monoclinic P₂Se (Cm, monoclinic); r2SCAN + SOC; electronic band gap at the r2SCAN+SOC level 0.55 eV